* MoOCl4* dissociation to MoCl4* + O* at the (321) surface of molybdenum: harmonic transition-state theory on optB88-vdW//rev-vdW-DF2 (remark: the same calculation in rev-vdW-DF2 missed its lab check on barriers; it probably has a faster way to split; only an estimate, as no saddle converged; further bonds break past the saddle) log10 of the forward rate coefficient in s⁻¹ at 200 °C 9.8, log10 of the forward rate coefficient in s⁻¹ at 300 °C 10.2, log10 of the forward rate coefficient in s⁻¹ at 400 °C 10.6, log10 of the reverse rate coefficient in s⁻¹ per surface site at 300 °C, for unit coverages of the reacting species 4.1, log10 of the reactive sticking coefficient at 300 °C 0.0
* reaction Ru(Cp)* + H* → Ru* + CpH* on Ru(10-11): harmonic transition-state theory on r²SCAN+rVV10//rev-vdW-DF2 (remark: the same calculation in rev-vdW-DF2 missed its lab check on barriers; the path may rise further; only an estimate, as no saddle converged) 200 °C forward rate constant per site at unit coverages, log10(k/s⁻¹) -13.8, 300 °C forward rate constant per site at unit coverages, log10(k/s⁻¹) -9.4, 400 °C forward rate constant per site at unit coverages, log10(k/s⁻¹) -6.3, log10 of the reverse rate coefficient in s⁻¹ per surface site at 300 °C, for unit coverages of the reacting species -3.9